Within ωB97M-V//ωB97X-D3(BJ), the gas-phase formation of SiH₂BrCl and HCl from SiH₂Cl₂ and HBr by protonolysis is found to have a reaction enthalpy at 298 K of 5.8 kJ/mol, a Gibbs energy of reaction at 100 °C and 1 bar of 3.8 kJ/mol, a Gibbs energy of reaction at 200 °C and 1 bar of 3.2 kJ/mol, a Gibbs energy of reaction at 300 °C and 1 bar of 2.6 kJ/mol and a Gibbs energy of reaction at 400 °C and 1 bar of 2.1 kJ/mol.
Within PBE0-D3(BJ)//ωB97X-D3(BJ) (ωB97X-V for some structures), the formation of RuH(C₆H₆)(GeH₃) from Ru(C₆H₆) and GeH₄ by gas-phase oxidative addition (remark: the same calculation in ωB97M-V missed its lab check on transition metals' reaction enthalpies) is found to have a reaction enthalpy at 298 K of -176.3 kJ/mol.
Within CCSD(T)//ωB97X-D3(BJ), the gas-phase oxidative addition CuCp + HI → CuHCpI (remark: the same calculation in ωB97M-V missed its lab check on transition metals' reaction enthalpies; a large T1 diagnostic; a species has a lower, rearranged form; a species is a high-lying triplet, not what would really form) is found to have a reaction enthalpy at 298 K of 69.9 kJ/mol.
the gas-phase formation of Ta(HCOO)(CH₃)₂Cl₂ and CH₄ from Ta(CH₃)₃Cl₂ and HCOOH by protonolysis was studied in PW6B95-D3(BJ)//ωB97X-D3(BJ) (remark: the same calculation in ωB97M-V missed its lab check on transition metals' reaction enthalpies), where its reaction enthalpy at 298 K equals -146.0 kJ/mol.